Computed values

crystal; method; shear modulus [GPa]; Young's modulus [GPa]
cubic AlF3; r2SCAN meta-GGA; 84; 210